{"compound": "disilicon dinitride oxide", "space_group": "#36", "system": "Cr_Si, charge +1, spin 1/2, about C1 symmetry, nucleus: O with 1 Si at 1.65 Å and 1 Cr at 1.70 Å, 1.7 Å from the atom with the most spin", "method": "DFT-HSE06", "principal ¹⁷O hyperfine value (smallest in size) [MHz]": 5.78, "principal ¹⁷O hyperfine value (middle in size) [MHz]": -9.16, "principal ¹⁷O hyperfine value (largest in size) [MHz]": 12.7, "core-polarization part of the isotropic ¹⁷O hyperfine coupling [MHz]": 0.51}
{"compound": "hydroxylated hexagonal La2O3(0001), with 10.0 OH per nm²", "system": "surface O atom (bonded to H and 2 La, and to Ta of the adsorbate; donating an H bond to O; 0.1 Å above the adsorbate-free surface's top heavy atom) beside the adsorbed product of the step O-H* + Ta(NMe2)5 → O-Ta(NMe2)4* + HNMe2, coverage 0.83 per nm²", "method": "r2SCAN on r2SCAN+rVV10 geometries", "remark": "one of several forms of this termination; the surface is metastable, as it has a lower form; the product may have lower forms; a little less sure, as it converged slowly", "Bader charge of O (with the core hole, counting its charge) [e]": -0.87}
{"compound": "clean NiSi(010) (Pnma setting, b the shortest axis)", "system": "surface Si atom (bonded to 4 Ni and Si, and to C of the adsorbate; 0.2 Å above the adsorbate-free surface's top heavy atom) beside intact adsorbed HCHO, surface coverage 0.89 nm⁻²", "method": "PBEsol ΔSCF on r2SCAN+rVV10 geometries", "remark": "its lab check passed, but had no case like this; the thin slab distorts; the surface is metastable, as it has a lower form", "core-level Si 2p3/2 binding energy (from the Fermi level, calibrated to one measured line) [eV]": 99.44, "core-level Si 2p3/2 binding-energy shift (relative to the substrate's own line) [eV]": -0.33}
{"compound": "single W atom adsorbed at the B step edge (triangular microfacet) of Os(0001)", "method": "transition-state theory on RPBE with r2SCAN+rVV10's prefactor", "remark": "the same calculation in r2SCAN+rVV10 missed its lab check on barriers", "rate per path of descending the step by a hop (25 °C) [s⁻¹]": 0.0034, "rate per path of descending the step by a hop (100 °C) [s⁻¹]": 3.4, "rate per path of descending the step by a hop (250 °C) [s⁻¹]": 8800, "rate per path of descending the step by a hop (400 °C) [s⁻¹]": 690000}
{"compound": "CH3OH* dissociation to CH2OH* + H* on CO/Mo(110) with 7.1 CO species/nm²", "system": "1.12 nm² of surface per periodic cell", "method": "harmonic transition-state theory on rev-vdW-DF2", "remark": "this method missed its lab check on clean surfaces' barriers; any barrier to entering the layer is left out", "log10 of the reaction probability per collision from the gas (300 °C, if the layer doesn't block it)": -0.6}
{"compound": "amorphous 3:2:1 indium-gallium-zinc oxide", "system": "In atom (bonded to 6 O; 3.61 Å from the defect) at an O vacancy (charge +2; the missing O was bonded to 1 In, 1 Ga and 2 Zn; nearest metals Ga at 2.3 Å, Zn at 2.3 Å, Zn at 2.5 Å, In at 2.6 Å and Zn at 3.1 Å)", "method": "HSE06 on r2SCAN geometries", "remark": "such values missed their lab check, which had only other elements; a learned potential made the glass", "quadrupole coupling C_Q of ¹¹⁵In [MHz]": -205}
{"compound": "TiO2(001) (anatase, hydroxylated, terminal OH at 4.7 nm⁻²)", "system": "surface O atom (bonded to 2 Ti, and to Ti of the adsorbate; 1.1 Å below the adsorbate-free surface's top heavy atom) beside the adsorbed product of the step O-TiCl3* + H2O → O-TiCl2(OH)* + HCl (earlier: TiCl4 binds at O-H and loses Cl as HCl), surface coverage 0.78 nm⁻²", "method": "HSE06 ΔSCF on r2SCAN+rVV10 geometries", "remark": "its lab check passed, but had no case like this; the real surface's full reconstruction is left out; the product may have lower forms", "core-level O 1s binding energy (from the vacuum level of the adsorbate-free surface, calibrated to one measured line) [eV]": 536.05, "core-level O 1s binding-energy shift (relative to the substrate's own line) [eV]": 0.29}
{"compound": "In-Zn-O in the amorphous phase (In:Zn at. ratio 1:2)", "system": "O atom (bonded to 3 In and 1 Zn; 3.16 Å from the defect) at an O vacancy (charge +2; the missing O was bonded to 2 In and 2 Zn; nearest metals Zn at 2.1 Å, Zn at 2.3 Å, In at 2.4 Å, In at 2.4 Å and Zn at 2.8 Å)", "method": "DFT-r2SCAN", "remark": "such values missed their lab check; a learned potential made the glass; includes a lasting rearrangement of the glass", "quadrupole coupling C_Q of ¹⁷O [MHz]": -3.16, "field-gradient asymmetry η": 0.64}
{"compound": "SiH2Cl2 adsorbed on the Si-terminated Mo3Si(110) surface pre-covered by 8.9 Cl nm⁻²", "system": "1.35 nm² of surface per periodic cell", "method": "optB88-vdW//rev-vdW-DF2", "remark": "the same calculation in rev-vdW-DF2 missed its lab check on clean surfaces; it may split as it lands; an adsorbed state may be short-lived; it binds differently on the clean surface", "change in adsorption energy from the clean surface (positive if weaker) [eV]": 1.08}
{"compound": "clean CoSi2(111) (Si-Co-Si trilayer at the surface) after uptake of 16.4 N/nm²", "system": "reaction NH3(g) → N(surface) + 3/2 H2(g), simulation cell with a 1.10 nm² cross-section parallel to the surface", "method": "RPBE//r2SCAN+rVV10", "remark": "not checked against measurements; a rebuilt layer, which a real surface needn't reach; r2SCAN+rVV10's magnetism here may be an artefact", "mean reaction energy (from zero up to this coverage) [eV]": 0.06}
{"compound": "Ge(100)-p(2×2) with tilted dimers and no adsorbates", "system": "reaction N2H4 → NHNH2* + H* (dissociative adsorption), cell cross-section 1.28 nm² parallel to the surface", "method": "RPBE//r2SCAN+rVV10", "remark": "r2SCAN+rVV10 missed its lab check on barriers", "activation barrier (from the adsorbed state) [eV]": 1.25, "transition-state energy (relative to the separated reactants) [eV]": 0.62, "reverse barrier [eV]": 0.78}
{"compound": "ordered Hf0.5Zr0.5O2", "space_group": "#7", "system": "W_Hf–F_O complex, polar orthorhombic phase, Hf and Zr in alternate (001) planes, charge +1, spin 1, on the O site with 2 Hf and 1 Zr at a mean 2.11 Å, about C1 symmetry, nucleus: Zr with 7 O at 2.03 to 2.29 Å, 3.38 Å from the atom with the most spin", "method": "DFT-HSE06", "remark": "hardly checked against measurements for such a metal; the isotropic part lacks core polarization", "axial ⁹¹Zr hyperfine coupling b (A∥ = a + 2b) [MHz]": -0.42}